Computed values

formula, theory, remark, stretched F-Si bond length in the TS geometry (bond breaking) [Å], "absolute value of the transition-state imaginary frequency, frozen slab [cm-1]", net Bader charge on the adsorbate in the activated complex [e], ZPE difference between transition state and initial state [eV]
decomposition of SiFI2* into SiI2* and F* over Ni/Si-terminated NiSi(010) (lattice constants ordered b < a < c), rev-vdW-DF2, further bonds break past the saddle, 2.39, 115, -0.88, -0.03